crystal & space group & method & shear modulus [GPa] & Young's modulus [GPa] & Poisson ratio & density [g/cm³] & hydrostatic bulk modulus [GPa] & universal anisotropy index & measured \\
\hline
tetragonal La$_{2}$AgZn$_{4}$Al$_{3}$ & P$\bar{4}$m2 & DFT-r2SCAN & 42.2 & 107 & 0.27 & 5.98 & 77.3 & 0.40 & - \\
cubic Sc$_{4}$Co$_{7}$Si$_{6}$ & Im$\bar{3}$m & DFT-r2SCAN & 117 & 282 & 0.21 & 5.64 & 159 & 0.06 & - \\
orthorhombic Sc$_{2}$Co$_{2}$Ge & Immm & DFT-r2SCAN & 54.9 & 143 & 0.30 & 5.91 & 115 & 0.69 & - \\
orthorhombic BiMg$_{2}$VO$_{6}$ & Pnma & DFT-r2SCAN & 43.0 & 111 & 0.29 & 5.09 & 83.0 & 0.90 & BiMg2VO6 (Cmcm): density = 5.093 g/cm³ (single crystal, calculated from X-ray cell, single-crystal X-ray diffraction) \\